InBiTeSe (#160), 1/1 SL / BLYP / orientationally averaged effective hole mass (harmonic average) 0.254 mₑ / isotropic shear modulus μ (Hill approximation) 12.32 GPa / modulus of elasticity (Hill average) 30.76 GPa / ω<sub>max</sub>(Γ) of the simulation cell 118.2 1/cm / Poisson's ratio from the Hill-averaged bulk and shear moduli 0.248 / longitudinal wave speed c<sub>L</sub> in a polycrystal 2.473 km s⁻¹
CsGeClBr2 (P4mm) / PBEsol / orientationally averaged effective hole mass (harmonic average) 0.059 mₑ
CsRbH<sub>2</sub>Te<sub>2</sub> (#11), 2/2 SL / TM / orientationally averaged effective hole mass (harmonic average) 0.701 mₑ
K<sub>6</sub>OS<sub>2</sub> (#164) / LDA / orientationally averaged effective hole mass (harmonic average) 1.357 mₑ / median energy of optical transitions 5.483 eV
Ba4CuAuAs2 (P4/nmm), 2 + 2 superlattice / AM05 / orientationally averaged effective hole mass (harmonic average) 0.330 mₑ
CsLaCdS<sub>3</sub> (#63) / r2SCAN (remark: doubtful: two programs disagree under PBEsol) / orientationally averaged effective hole mass (harmonic average) 1.196 mₑ
YSeS (#59), 2/2 SL / r2SCAN / orientationally averaged effective hole mass (harmonic average) 0.460 mₑ / median energy of optical transitions 5.436 eV
cubic calcium metagermanate perovskite / AM05 / orientationally averaged effective hole mass (harmonic average) 0.901 mₑ
ZrSeS (#10) / rev-vdW-DF2 / orientationally averaged effective hole mass (harmonic average) 0.344 mₑ
zinc-blende germanium carbide (#216) / GLLB-SC / orientationally averaged effective hole mass (harmonic average) 0.342 mₑ
Cu2AlInBr8 (C2), 1 + 1 superlattice / r2SCAN (remark: doubtful) / orientationally averaged effective hole mass (harmonic average) 3.740 mₑ
Sr<sub>2</sub>GaNbO<sub>6</sub> (#225) / r²SCAN+rVV10 / orientationally averaged effective hole mass (harmonic average) 1.215 mₑ